Computed values

Compound, Space group, Case, Method, Remark, Result
silicon, -, "Zn–Ge complex (Zn_{Si}–Ge_{Si}), charge 0, spin 1, about Cs symmetry", DD-PBE0 on HSE06 geometries, the ground state is unsure, net spin on all the Ge atoms 0.22 electrons; net spin on all the Si atoms 1.57 electrons; net spin on all the Zn atoms 0.21 electrons
low-density a-InGaZnO4 (ρ = 5.53 g/cm³), -, "O atom (bonded to 2 In and 2 Ga; 2.74 Å from the defect) at interstitial H (charge +1; as a hydroxyl; nearest metals In at 2.6 Å, In at 2.6 Å, Zn at 2.8 Å, Ga at 3.0 Å and Ga at 3.0 Å)", LAK on r2SCAN geometries, "such values missed their lab check; a learned potential made the glass; the sign means little, as η is near 1", quadrupole coupling C_Q of ¹⁷O 2.47 MHz
Si at the [001] Σ13 (510) symmetric tilt grain boundary in bcc Mo, -, "substituting for Mo 2.2 Å from the boundary plane, one solute atom per 0.76 nm²", r2SCAN meta-GGA, this method missed its lab check, segregation energy from a substitutional site in bulk Mo (negative if bound) -0.36 eV
low quartz (silica), -, "Hf–As complex (Hf_{Si}–As_{Si}), charge +1, atom: Hf with 4 O at 1.90 to 1.99 Å, part of the defect", r2SCAN ΔSCF, "such values missed their lab check, which had only other elements; the frozen core may make Hf's shifts 10 to 20% too large", core-level Hf 4f binding-energy shift (relative to Hf on Si's site at charge 0) 1.15 eV; initial-state part of the Hf 4f shift (relative to Hf on Si's site at charge 0) 1.18 eV; final-state (screening) part of the Hf 4f shift (relative to Hf on Si's site at charge 0) -0.03 eV
"a 6-atom Ru cluster on bare TiN(111), ending in Ti", -, "lowest form found, unreacted with the surface", r2SCAN+rVV10, "this method missed its lab check; a much lower form may have been missed; a larger cell may hold a lower, longer shape; the program warned about an electronic state; the slab's magnetism may be an artefact", binding energy per atom against isolated adatoms (positive if bound) 0.08 eV; energy to detach one atom as an isolated adatom 0.36 eV
dissociation of CFClBr2 into CFBr2 and Cl in the gas phase, -, -, CCSD(T)//ωB97X-D3(BJ), not checked against measurements, bond dissociation energy at 0 K 3.16 eV
"slab model of the orthorhombic Pca21 ZrO2 (110) surface (free-standing, 7 cation layers)", -, "polar axis c, bare", PBEsol on r2SCAN+rVV10 geometries, not checked against measurements, surface energy (mean of both faces) 1.62 J/m2; energy relative to the bulk monoclinic (P21/c) phase 587.9 meV per cation; energy of the crystal that it was cut from relative to the bulk monoclinic (P21/c) phase 52.3 meV per cation; magnitude of the difference between its faces' vacuum levels 0.15 eV
aqueous cleavage of the Si-O bond of Si(C(CH3)3)(OH)2-OSiH3 (a cluster model of a low-k film or a silane's monolayer) by F⁻, -, "3 further explicit waters, etchant at 1 mol/L, associative path", r2SCAN-D4/SMD//B3LYP-D4, this method missed its lab check; the change with temperature is unreliable, "log10 of the Eyring rate per bond in s⁻¹ (80 °C, 1 mol/L of etchant) -0.4"
an isolated pair of neutral Tc and Sn atoms, -, lowest electronic state found, scalar-relativistic r2SCAN, -, energy of the next electron configuration found above the lowest (1.4 Å apart) 0.85 eV; energy of the next electron configuration found above the lowest (1.5 Å apart) 0.12 eV; energy of the next electron configuration found above the lowest (1.6 Å apart) 0.39 eV; energy of the next electron configuration found above the lowest (1.8 Å apart) 0.28 eV; energy of the next electron configuration found above the lowest (2 Å apart) 0.64 eV
product-complex minimum on the gas-phase potential energy surface for Al(CH3)3 + SiCl(OSiH3)3 → Al(CH3)2Cl + Si(CH3)(OSiH3)3, -, singlet; second reactant: a molecular model of a chloride; surface modeled: silica, ωB97X-D3(BJ), -, Si-C distance (bond that the reaction forms) 1.83 Å; Si-C Mayer bond order (bond that the reaction forms) 1.26
an extra Cu atom in amorphous Ge2As3Se5, -, "charge +1, Fermi level at mid-gap, mean over cells' lowest sites", HSE06 on r2SCAN geometries, not checked against measurements; a learned potential made the glass; the guest binds to a flaw of the glass in some cells, solution energy (against a free Cu atom) -3.09 eV
bare W(110) slab, -, "tetrakis(dimethylamido)hafnium adsorbed on a full inhibitor layer of chlorotrimethylsilane (bound by SiMe3Cl → SiC3H9* + Cl*; 2.0 per nm²), less one molecule per cell,, 1.48 nm² cell, gas at 10 Pa", transition-state theory on rev-vdW-DF2//r2SCAN+rVV10, "not checked against measurements; the inhibitors move aside, over an unknown barrier; with estimated vibrations", "log10 of the equilibrium fractional coverage by the intact molecule, ignoring reactions (250 °C) -0.1"
hydroxyl-covered α-Al2O3(0001) surface bearing 15.3 bridging OH groups nm⁻², -, "reaction O-SiMe3* + AlMe3 → O-AlMe2* + SiMe4 (inhibitor's displacement; following O-H* + SiMe3(NMe2) → O-SiMe3* + HNMe2; the grafted Si is bonded to one O of the surface), 1.37 nm² cell", HSE06-D3(BJ)//r2SCAN+rVV10, not checked against measurements; a higher saddle may lie on the way; other bonds change too, "activation barrier (from the adsorbed state) 2.18 eV; transition-state energy (relative to the separated reactants) 1.45 eV; reverse barrier (from the adsorbed products) 3.15 eV; overall barrier (largest rise from any state to a later one, desorption included) 2.18 eV"
interstitial O near the interface of Al2O3 on GaN(0001), -, "3.1 Å into the amorphous Al2O3 from interface 1, the Ga face, (0001), of GaN against Al2O3, bonded to 2 Al + 1 O at charge 0, bonded to 3 Al at charge -2", HISS, one site in one model; the same calculation in HSE06 missed its lab check, transition level above valence band of GaN (0/-2) 1.40 eV
monoclinic HfO2, P21/c, "vacancy of O, charge -2, spin 1, on the O site with 4 Hf at a mean 2.20 Å, about C1 symmetry, nucleus: Hf with 6 O at 2.09 to 2.25 Å, 3.25 Å from the atom with the most spin", DD-PBE0 on HSE06 geometries, "hardly checked against measurements for such a metal; the ground state is unsure; the orbital term is left out, and may be large; the isotropic part lacks core polarization", isotropic ¹⁷⁷Hf hyperfine coupling a -5.26 MHz; axial ¹⁷⁷Hf hyperfine coupling b (A∥ = a + 2b) 3.31 MHz
CHC(O)CFO adsorbed on the Cu(111) surface, -, -, r2SCAN+rVV10//rev-vdW-DF2, the same calculation in rev-vdW-DF2 missed its lab check, "formation energy (against CH4(g), H2O(g), HF(g) and H2(g)) 5.97 eV"
gaseous RhMeF2⁺, -, "quartet, cation of: difluoro(methyl)rhodium", B2GP-PLYP-D3(BJ)//ωB97X-D3(BJ), "the doublet is spin-contaminated, so the true gap may differ much", electronic energy of the doublet relative to the quartet 0.56 eV
amorphous In-Ga-Zn oxide (In:Ga:Zn = 1:3:2), -, "Ga atom (bonded to 4 O; 3.10 Å from the defect) at an O vacancy holding one H (charge -1; as H on metal; the missing O was bonded to 3 Ga; nearest metals Ga at 1.6 Å, Ga at 1.8 Å, Ga at 2.1 Å, Ga at 3.4 Å and Ga at 3.6 Å)", LAK on r2SCAN geometries, "such values missed their lab check; a learned potential made the glass; metals trap two of the electrons, and in HSE06 such forms are almost never as stable as charge +1", quadrupole coupling C_Q of ⁷¹Ga 10.7 MHz
AlH(N(CH3)3)* dissociation to Al(N(CH3)3)* and H* on the Ir(111) surface, -, -, harmonic transition-state theory on RPBE//rev-vdW-DF2, a bond is so stretched that an adsorbate may be little more than its pieces, log10 of the forward rate constant in s⁻¹ (200 °C) 12.1; log10 of the forward rate constant in s⁻¹ (300 °C) 12.3; log10 of the forward rate constant in s⁻¹ (400 °C) 12.5
MgO, Fm-3m, "P on O's site, net spin 1 μB at charge +2 and 2 μB at charge +1", HISS + one-dimensional multiphonon theory with HSE06 coupling, "one charge is never the lowest (negative U); a lower electronic state was found; one vibration describes it poorly; such values missed their lab check badly, and real capture can be far faster", direct multiphonon capture cross-section at 300 K (hole capture at charge +1) 1.6e-17 cm²
[Fe(C6H6O7)(H2O)4]⁺ in aqueous solution, -, "octahedral, sextet, ligand bound by 1 alcohol O and 1 carboxyl O, protonated at carboxyl O ×2; ligand, in any protonation state: citrate", B3LYP-D4/C-PCM with 12 explicit outer waters, -, mean bond length from Fe to the ligand's alcohol O 1.890 Å; mean bond length from Fe to the ligand's carboxyl O 2.045 Å; mean bond length from Fe to water 2.084 Å; number of hydrogen bonds donated to the outer waters 8; number of hydrogen bonds accepted from the outer waters 6
gas-phase reaction Ru(cod)(CO)3 → Ru(CO)3 + cod, -, "cod: 1,5-cyclooctadiene", a collision-limit estimate on r2SCAN-D4//PBE0-D3(BJ) with Lindemann falloff, not checked against measurements, "log10 of an upper bound on the rate constant in s⁻¹ (300 °C, in 100 Pa of N2) -1.7"
amorphous TiO2 surface with an OH density of 4.1 nm⁻², -, "HfCl4 adsorbed on a full inhibitor layer of butylphosphonic acid (bound by BuPO3H2 + OH* → PC4H10O3* + H2O; 3.4 per nm²), less one molecule per cell,, 1.46 nm² cell", transition-state theory on HSE06-D3(BJ)//r2SCAN+rVV10, not checked against measurements; a better pose may have been missed; one patch of a glass that a learned potential made; the reference layer relaxed to a lower form; with estimated vibrations, Arrhenius activation energy of molecular desorption (250 °C) 1.43 eV; log10 of the rate constant of molecular desorption in s⁻¹ (150 °C) 0.2; log10 of the rate constant of molecular desorption in s⁻¹ (250 °C) 3.4; log10 of the rate constant of molecular desorption in s⁻¹ (350 °C) 5.6
Ru(0001) with 1 ML of H in fcc sites, -, "C atom (bonded to 3 H and N; one of 8 alike) of intact adsorbed Zr(NMe2)4, coverage 0.99 per nm²", r2SCAN ΔSCF on r2SCAN+rVV10 geometries, "not checked against measurements; partly dissociated, with a bond stretched by over 18%; a bond of the surface opens", "core-level C 1s binding-energy shift (relative to C bonded to 3 H and N in gaseous Zr(NMe2)4, after adding the adsorbate-free surface's work function) -0.70 eV; initial-state part of the C 1s shift (relative to C bonded to 3 H and N in gaseous Zr(NMe2)4, after adding the adsorbate-free surface's work function) 0.94 eV; final-state (screening) part of the C 1s shift (relative to C bonded to 3 H and N in gaseous Zr(NMe2)4, after adding the adsorbate-free surface's work function) -1.64 eV"